Formula & Case & Method & Remark & Transition level above valence band of amorphous In3GaZn2O8 (0/-1) [eV] \\
\hline
O-site C with added H close to the a-Al₂O₃/a-In₃GaZn₂O₈ interface & 0.3 Å into the amorphous Al2O3 from interface 1 & HSE06 hybrid DFT & one site in one model; a metastable level; the glass itself may hold the carrier; this method missed its lab check & 1.72 \\